Calculations on a Pb_Al center in cubic Ga3AlP4 (P-43m) (ordered alloy) with r²SCAN (remark: this charge state isn't settled) yield a Pb–P nearest-neighbour bond length for charge 0 of 2.64 angstrom, an off-center distance of the Pb dopant, charge state 0 of 0.01 angstrom, a Pb–P nearest-neighbour bond length for charge -1 of 2.69 angstrom and an off-center distance of the Pb dopant, charge state -1 of 0.31 angstrom.